DFT results

cubic Al₇Ga (#225) by r2SCAN => ρ 3.365 g/cc, average nearest-neighbour interatomic distance 2.826 angstrom, cell length a 7.992 angstrom, average distance between Al and its 12 nearest neighbours 2.826 angstrom, average distance between Ga and its 12 nearest neighbours 2.826 angstrom
rhombohedral CoNiSi₄ (#166) by PW91 => density of states within about 0.4 eV of the Fermi energy 0.188 states/eV per atom
tetragonal WGeSi (#107) by PBEsol => density of states within about 0.4 eV of the Fermi energy 0.198 states/eV per atom, Voigt–Reuss–Hill shear modulus 167.4 GPa, Young's modulus (Voigt–Reuss–Hill average) 397.7 GPa, C11 385.7 GPa, C12 137.2 GPa, C13 103.1 GPa
orthorhombic TiNbO₄(010) surface (#65), slab thickness = 3.4 Å by SevenNet-0 (machine-learned potential) => surface energy 0.9 J/m2